Simulation summary

P4̅m2 InAlP₂ with Si at 6.8×10²⁰ cm⁻³ on 3.12% of P sites, ordered-alloy model without spin-orbit coupling, periodic arrangement of neutral dopant atoms, undoped bulk r2SCAN cell dimensions by TASK on r2SCAN geometries (remark: not checked against measurements; its carriers are neither clearly free nor bound) -> conduction-band shift ΔEc relative to the undoped crystal, aligned at the host cores 0.014 eV, remaining spectral weight at the bottom of the conduction band 99 %, projection of the CBM state onto Si 0.9 %, conduction band edge spin splitting (minority minus majority) 0.015 eV
Ga-doped diamond (Fd-3m) with [Ga] = 1.4×10²¹ cm⁻³ (0.781 at.% on C sites), neutral dopants arranged periodically, fixed undoped r2SCAN cell, without spin-orbit interaction by r²SCAN (remark: not checked against measurements; its carriers are neither clearly free nor bound) -> conduction-band shift ΔEc relative to the undoped crystal, aligned at the host cores 0.045 eV, remaining spectral weight at the bottom of the conduction band 97 %, projection of the CBM state onto Ga 1.3 %, conduction band edge spin splitting (minority minus majority) 0.007 eV
2H-WSe₂ (P63/mmc) substitutionally doped with carbon to 6.7×10²⁰ cm⁻³ (2.08% of the selenium sites), bulk layered structure, periodically repeated neutral impurities, r2SCAN+rVV10 lattice of the pure host, spin-orbit coupling not included by LAK on r2SCAN+rVV10 geometries (remark: not checked against measurements) -> conduction-band shift ΔEc relative to the undoped crystal, aligned at the host cores 0.079 eV, remaining spectral weight at the bottom of the conduction band 89 %, projection of the CBM state onto C 0.3 %
ZnSe:Cu (F-43m, [Cu] = 1.4×10²¹ cm⁻³, 6.25% of the Zn sublattice), neutral dopants arranged periodically, fixed undoped r2SCAN cell, without spin-orbit interaction by TASK on r2SCAN geometries (remark: not checked against measurements; its carriers are neither clearly free nor bound) -> conduction-band shift ΔEc relative to the undoped crystal, aligned at the host cores 0.075 eV, remaining spectral weight at the bottom of the conduction band 99 %, projection of the CBM state onto Cu 1.8 %, conduction band edge spin splitting (minority minus majority) 0.004 eV
antimony-doped 4H-SiC (P6_3mc) with [Sb_C] = 3.8×10²⁰ cm⁻³ (0.781% of that sublattice), neutral dopant in a periodic supercell, hexagonal site with 4 Si neighbors, undoped r2SCAN lattice parameters, 3m site symmetry, without SOC by TASK on r2SCAN geometries (remark: not checked against measurements; another form is close in energy, and other methods may prefer it) -> conduction-band shift ΔEc relative to the undoped crystal, aligned at the host cores -0.076 eV, remaining spectral weight at the bottom of the conduction band 89 %, projection of the CBM state onto Sb 2.0 %
GaN (P63mc) at a doping level of 2.7×10²¹ cm⁻³ (6.25% substitution of N by As), neutral dopants arranged periodically, fixed undoped r2SCAN cell, without spin-orbit interaction by TASK on r2SCAN geometries (remark: not checked against measurements) -> conduction-band shift ΔEc relative to the undoped crystal, aligned at the host cores 0.004 eV, remaining spectral weight at the bottom of the conduction band 85 %, projection of the CBM state onto As 0.8 %
F-43m SiGe containing 7.3×10²⁰ cm⁻³ of Mn_Si defects (3.12% of Si sites), ordered-alloy model without spin-orbit coupling, periodic arrangement of neutral dopant atoms, undoped bulk r2SCAN cell dimensions by HSE06 on r2SCAN geometries (remark: not checked against measurements) -> conduction-band shift ΔEc relative to the undoped crystal, aligned at the host cores 0.054 eV, remaining spectral weight at the bottom of the conduction band 93 %, projection of the CBM state onto Mn 3.2 %, conduction band edge spin splitting (minority minus majority) -0.052 eV
AlN (P63mc) at a doping level of 1.3×10²¹ cm⁻³ (2.78% substitution of N by Te), q = 0 dopants in a periodic supercell, undoped-host r2SCAN lattice parameters, site symmetry Cs, scalar-relativistic by LAK on r2SCAN geometries (remark: not checked against measurements) -> conduction-band shift ΔEc relative to the undoped crystal, aligned at the host cores -0.093 eV, remaining spectral weight at the bottom of the conduction band 65 %, projection of the CBM state onto Te 0.8 %, conduction band edge spin splitting (minority minus majority) -0.104 eV